formula & space group & case & method & remark & result \\
\hline
an extra Zr atom in amorphous Cu50Zr50 & - & relaxed from the largest voids, mean over sites & r2SCAN meta-GGA & not checked against measurements; a learned potential made the glass & solution energy (against bulk Zr) 0.74 eV; solution energy at the easiest hop's saddle (against bulk Zr) 1.98 eV \\
beta-trisilicon tetranitride & - & aluminum-carbon pair ($\mathrm{Al_{Si}}$–$\mathrm{C_{Si}}$), total magnetic moment 1 μB for q = -2 and 0 μB for q = -3 & HISS & the pair isn't bound at some charges; such values missed their lab check & vertical photoionization energy (electron release from charge -3) 3.42 eV; vertical emission energy if radiative (hole capture at charge -3) 3.20 eV \\
hydroxylated m-HfO$_{2}$(001) at a bridging OH coverage of 7.6 nm⁻² & - & Hf atom (in C7H11HfN; bonded to N and 5 C, and to 3 O of the surface) of the adsorbed product of the step O-H* + O-Hf(C5H5)(NMe2)2* → (O)2Hf(C5H5)(NMe2)* + HNMe2 (earlier: HfCp(NMe2)3 binds at O-H and loses NMe2 as HNMe2), surface concentration Γ = 0.95 nm⁻² & HSE06 ΔSCF on r2SCAN+rVV10 geometries & not checked against measurements; the product may have lower forms; less sure for a transition metal in a compound & core-level Hf 4f7/2 binding-energy shift (relative to Hf bonded to 3 N and 5 C in gaseous HfCp(NMe2)3) 0.94 eV \\
amorphous In-Ga-Zn-O (In:Ga:Zn = 1:3:6) & - & Zn atom (bonded to 3 O; to 4 O without the defect; 1.70 Å from the defect) at an O vacancy with one H 2.3 Å away (charge -1; as H on metal; the missing O was bonded to 1 Ga and 3 Zn; the metals nearest to the vacant site are Ga at 1.5 Å, Zn at 1.7 Å, Zn at 1.7 Å, Zn at 2.6 Å and In at 3.4 Å) & LAK on r2SCAN geometries & such values missed their lab check; a learned potential made the glass; metals trap two of the electrons, and in HSE06 such forms are almost never as stable as charge +1 & quadrupole coupling C_Q of ⁶⁷Zn 13.3 MHz \\
3C-SiC & F-43m & Fe on C's site, charge +3, 3 unpaired electrons, Fe relaxed off the site, like an interstitial beside a vacancy & HSE06 hybrid DFT & from a small supercell, whose images affect the defect strongly & on-site force constant of Fe (softest direction) 14.9 eV/Å²; on-site force constant of Fe (intermediate direction) 21.9 eV/Å²; on-site force constant of Fe (stiffest direction) 21.9 eV/Å² \\
Al$_{3}$O$_{3}$N in non-crystalline form & - & reaction Al-O + HCl → Al-Cl + H-O of one molecule with one Al-O bond, at one 1.76 Å bond picked as typical, with the attacked Al bonded to 2 O and 2 N, and the leaving O to 3 Al at angles of 93° and 137° to the bond, in the product & r2SCAN+rVV10 & a learned potential made the glass; other bonds change too; the attacked bond doesn't fully break & distance from the attacked Al to the leaving O 1.90 Å; distance from the attacked Al to the molecule's Cl 2.62 Å; distance from the molecule's Cl to the transferred H 3.16 Å; distance from the leaving O to the transferred H 0.99 Å \\
amorphous Ga-Zn mixed oxide with a molar Ga-to-Zn ratio of 1:2 & - & O atom (bonded to 4 Zn; 3.09 Å from the defect) at an O vacancy (charge +2; the missing O was bonded to 1 Ga and 2 Zn; nearest metals Zn at 1.9 Å, Ga at 2.2 Å, Zn at 2.6 Å, Ga at 3.2 Å and Ga at 3.9 Å) & r2SCAN meta-GGA & such values missed their lab check; a learned potential made the glass; includes a lasting rearrangement of the glass & quadrupole coupling C_Q of ¹⁷O 1.80 MHz; field-gradient asymmetry η 0.71 \\
hydroxylated α-Al$_{2}$O$_{3}$(0001) surface with 15.3 bridging OH groups per nm² & - & Cl atom (in Cl4W; bonded to W; accepting 2 H bonds from O; one of 4 alike) of the adsorbed product of the step O-H* + WCl5 → O-WCl4* + HCl, surface concentration Γ = 0.73 nm⁻² & HSE06 ΔSCF on r2SCAN+rVV10 geometries & not checked against measurements; the product may have lower forms & core-level Cl 2p3/2 binding-energy shift (relative to Cl bonded to H in gaseous HCl) -4.05 eV \\
AuAl & P21/m, No. 11 & rearranged defect that started as N on the Au site, begun on the 2e Au site whose nearest neighbor is Al at 2.59 Å, cell with β = 92° & DFT (PBEsol) & not checked against measurements; a lower pair with a displaced host atom isn't counted; a host atom left its site as it relaxed & formation energy relative to that of N's most stable site (extreme Au-rich limit, where a native defect costs no energy) 0.12 eV; formation energy relative to that of N's most stable site (extreme Al-rich limit, where a native defect costs no energy) 0.12 eV; formation energy relative to that of N's most stable site (chemical potentials midway between their two extremes) 0.12 eV \\
uncharged 180° domain wall in an SnS-type monolayer of Pb2STe (Pb and S above, Pb and Te below) & - & supercell of 6 cells with a pair of walls, initialized on a top-metal row & r2SCAN+rVV10 & not checked against measurements; the wall may be at a saddle, and functionals differ widely & wall energy (negative if stripes are preferred) 22.50 meV/Å; peak polar displacement between the walls as a share of the uniform layer's 1.08 \\
gas-phase reaction Mo(N(CH$_{3}$)$_{2}$)4 + AlH$_{3}$ → MoH(N(CH$_{3}$)$_{2}$)3 + AlH$_{2}$(N(CH$_{3}$)$_{2}$) & - & - & r2SCAN-D4//ωB97X-D3(BJ) & not checked against measurements & transition-state enthalpy at 298 K (relative to the separated reactants, singlet path, step 2 of 2) -124.3 kJ/mol \\
alpha-quartz silicon(IV) oxide & - & boron-copper pair ($\mathrm{B_{Si}}$–$\mathrm{Cu_{i}}$), total magnetic moment 0 μB for q = 0 and 1 μB for q = -1 & r2SCAN meta-GGA & one charge is never the lowest (negative U); this method missed its lab check & transition level above valence band (0/-1) 6.08 eV; transition level below conduction band (0/-1) 0.53 eV \\
wurtzite zinc monoxide & P6$_{3}$mc, No. 186 & fluorine-hydrogen pair ($\mathrm{F_{O}}$–$\mathrm{H_{i}}$), total magnetic moment 1 μB for q = +1 and 0 μB for q = 0 & r2SCAN + one-dimensional multiphonon theory with HSE06 coupling & one charge is never the lowest (negative U); the pair isn't bound at some charges; one vibration describes it poorly; such values missed their lab check badly, and real capture can be far faster & direct multiphonon capture cross-section at 300 K (hole capture at charge 0) 8.4e-16 cm² \\
MgO & Fm-3m & B on Mg's site next to Ti on Mg's site, charge +1, spin 1, about C1 symmetry, nucleus: Mg with 5 O at 2.01 to 2.10 Å, 3.05 Å from the atom with the most spin & PBEsol on HSE06 geometries & the isotropic part lacks core polarization & isotropic ²⁵Mg hyperfine coupling a -3.52 MHz; axial ²⁵Mg hyperfine coupling b (A∥ = a + 2b) -0.37 MHz \\
reaction SiH3N(CH3)2* → N(CH3)2* + SiH3* on Si-terminated PtSi(011) (axes b < a < c) precovered with 3.8 CH3 per nm² & - & periodic surface cell of 1.58 square nanometres & rev-vdW-DF2 & - & N-Si distance in the transition state (breaking bond) 2.03 Å; magnitude of the transition state's imaginary frequency (rigid slab) 191 cm-1; net Bader charge on the adsorbate in the transition state -0.25 e; zero-point correction to the forward barrier -0.02 eV \\
wurtzite AlN & P63mc & Ga on Al's site next to Zn on Al's site, charge 0, spin 1/2, about Cs symmetry, nucleus: Al with 4 N at 1.87 to 1.90 Å, 1.9 Å from the atom with the most spin & PBEsol on HSE06 geometries & the isotropic part lacks core polarization & isotropic ²⁷Al hyperfine coupling a -15.1 MHz; axial ²⁷Al hyperfine coupling b (A∥ = a + 2b) 0.49 MHz \\
bixbyite diindium trioxide & - & molybdenum-oxygen pair ($\mathrm{Mo_{In}}$–$\mathrm{O_{i}}$), lowest-energy configuration for each charge state & DD-r2SCAN & not checked against measurements & relaxation volume (charge 0) 1.7 Å³ \\
the reaction SiF3CH3* → CH3* + SiF3* on Co/Si-terminated CoSi2(110) & - & - & harmonic transition-state theory on RPBE//rev-vdW-DF2 & DFT didn't follow the whole path & log10 of the backward rate constant in s⁻¹ (300 °C, per site at unit coverages) 0.2; log10 of the reaction probability per collision from the gas (300 °C) -17.9 \\
the aqueous cleavage of the Si-N bond of SiF3-NHSiF3 (a cluster model of silicon nitride) by water & - & 3 further explicit waters, in pure water, associative path & ωB97M-V/SMD//B3LYP-D4 & this method missed its lab check & Gibbs energy of the fourth transition state relative to the separated reactants (Si-N breaks, 25 °C) -5.0 kJ/mol; Gibbs energy of the product complex relative to the separated reactants (25 °C) -24.6 kJ/mol \\
dissociation of adsorbed Ti(C$_{6}$H$_{6}$) into adsorbed Ti and adsorbed C$_{6}$H$_{6}$ on the mixed Si/Ti-terminated Ti$_{5}$Si$_{3}$(0001) surface & - & - & optB88-vdW//rev-vdW-DF2 & this method puts whole depositions too far uphill; the program warned about an electronic state & reaction energy (each species adsorbed separately) 0.41 eV \\
gaseous GaEtCl & - & name: chloro(ethyl)gallium & binary-encounter-Bethe (BEB) theory on Hartree-Fock orbitals with an ωB97M-V threshold & this method missed its lab check & peak total electron-impact ionization cross section 11.9 Å² \\
clean GaAs(110) surface with an adsorbed Mn_2 cluster & - & lowest-energy 3D or upright configuration & r2SCAN+rVV10 & an atom lies within the surface; the heaped form may be barely stable, or a saddle & shortest Mn-Mn distance within the cluster 3.19 Å; shortest distance to a surface As atom 2.44 Å; net Bader charge on the cluster 1.60 e; net Hirshfeld spin moment on the cluster 0.6 μB; adhesion energy against the free cluster frozen in this shape (positive if bound) 4.56 eV \\
amorphous Ga-Zn mixed oxide with a molar Ga-to-Zn ratio of 1:5 & - & Zn atom (bonded to 5 O at 1.93 to 2.14 Å), non-defective cell, melt-quench realization 3 & r2SCAN with semicore states & such values missed their lab check; a learned potential made the glass & quadrupole coupling C_Q of ⁶⁷Zn 6.5 MHz \\
Si(110), with one H on each top Si atom & - & etch step Br2(g) → Br (on a further Si) + Br (on the site's own Si), with the surface's Si-Si parted, and Si-H formed (the first reaction of Br2 near the Si-H end group's bond of (*Si)(*SiH)2SiH), 1.25 nm² cell & transition-state theory on r2SCAN+rVV10 & this method missed its lab check on barriers; a lower path may exist; another bond may react more easily & log10 of the rate of crossing the barrier in s⁻¹ (from the gas at 1 Torr, per free site, 25 °C) -6.3; log10 of the rate of crossing the barrier in s⁻¹ (from the gas at 1 Torr, per free site, 250 °C) -2.3; log10 of the rate of crossing the barrier in s⁻¹ (from the gas at 1 Torr, per free site, 600 °C) -0.1; log10 of the rate constant of crossing the barrier in s⁻¹ (from the adsorbed state, 25 °C) -0.4; log10 of the rate constant of crossing the barrier in s⁻¹ (from the adsorbed state, 250 °C) 5.4; log10 of the rate constant of crossing the barrier in s⁻¹ (from the adsorbed state, 600 °C) 8.5 \\